First-principles data

Y2SnCl2 in P-3m1
functional: r2SCAN+rVV10
ρ: 4.37 g cm⁻³
energy relative to the most stable decomposition products: 80 meV atom⁻¹
energy of cohesion: 4.75 eV atom⁻¹
density of states at the Fermi level: 0.12 per eV per atom

BaAgP in P63/mmc
functional: DFT-PBEsol
ρ: 6.11 g cm⁻³
density of states at the Fermi level: 0.02 per eV per atom

CsLaSe2 in R-3m
functional: DFT-r2SCAN
ρ: 4.89 g cm⁻³
energy relative to the most stable decomposition products: -117 meV atom⁻¹
energy of cohesion: 4.51 eV atom⁻¹

Sr2MoO5 in C2/m
functional: DFT-PBE
ρ: 4.02 g cm⁻³
energy relative to the most stable decomposition products: 29 meV atom⁻¹
energy of cohesion: 5.73 eV atom⁻¹

NaCl-type indium monophosphide
functional: DFT-r2SCAN
ρ: 5.84 g cm⁻³
energy relative to the most stable decomposition products: 277 meV atom⁻¹
energy of cohesion: 2.99 eV atom⁻¹
density of states at the Fermi level: 0.56 per eV per atom
experiment: InP (F-43m): density 4.79 g/cm³ (300 K), cohesive energy 630 kJ/mol (heats of formation)

CrMoF6 in P321
functional: r2SCAN+U
ρ: 4.18 g cm⁻³
energy relative to the most stable decomposition products: 59 meV atom⁻¹

Eu2Ir2Sn in Cmmm
functional: DFT-r2SCAN
ρ: 10.99 g cm⁻³
energy relative to the most stable decomposition products: 101 meV atom⁻¹
energy of cohesion: 4.95 eV atom⁻¹
density of states at the Fermi level: 1.11 per eV per atom

SrAl2O4 in I-4
functional: DFT-r2SCAN
ρ: 3.34 g cm⁻³
energy relative to the most stable decomposition products: 62 meV atom⁻¹
energy of cohesion: 6.17 eV atom⁻¹

Sc2FeRh4AlB2 in P4/mbm
functional: DFT-r2SCAN
ρ: 8.00 g cm⁻³
energy relative to the most stable decomposition products: 16 meV atom⁻¹
energy of cohesion: 5.95 eV atom⁻¹
density of states at the Fermi level: 0.32 per eV per atom

Ru4SbTe7 in R3
functional: vdW-DF-cx
ρ: 8.97 g cm⁻³
energy relative to the most stable decomposition products: 55 meV atom⁻¹
density of states at the Fermi level: 0.62 per eV per atom

Tl2CuMoF6 in Fm-3m
functional: r2SCAN+U
ρ: 7.26 g cm⁻³
energy relative to the most stable decomposition products: 85 meV atom⁻¹

Sc2PtSi in Amm2
functional: DFT-r2SCAN
ρ: 6.99 g cm⁻³
energy relative to the most stable decomposition products: 12 meV atom⁻¹
energy of cohesion: 5.69 eV atom⁻¹
density of states at the Fermi level: 0.45 per eV per atom

NaLuO2 in P4/mmm
functional: DFT-r2SCAN
ρ: 7.91 g cm⁻³
energy relative to the most stable decomposition products: 565 meV atom⁻¹
energy of cohesion: 5.24 eV atom⁻¹

FePd2Te in I4/mmm
functional: DFT-r2SCAN
ρ: 9.95 g cm⁻³
energy of cohesion: 3.82 eV atom⁻¹
density of states at the Fermi level: 0.121 per eV per atom

HgSi2Cl6 in R-3
functional: r2SCAN+D4
ρ: 3.18 g cm⁻³
energy relative to the most stable decomposition products: 63 meV atom⁻¹

TlFeCl3F in Amm2
functional: r2SCAN+U+rVV10
ρ: 4.40 g cm⁻³